DFT results

Zr2HfC2N [No. 164] by DFT (PBEsol) → resistivity at 300 K 11.1 μΩ cm
Ti2Cu2Si2AsP [No. 99] by PET-OMat-S (machine-learned potential) (remark: without LO-TO splitting) → highest zone-center phonon frequency 338 cm⁻¹
GdCuO2 [No. 194], -3% (0001) biaxial strain, out-of-plane dimension fixed by MACE-MPA-0 (machine-learned potential) → lowest optical phonon at the zone centre (negative if imaginary) 24.67 cm⁻¹
SrCu2O2 [No. 141], under uniaxial strain of -1% in the [001] direction by optB86b-vdW → volume 14.6 Å³ per atom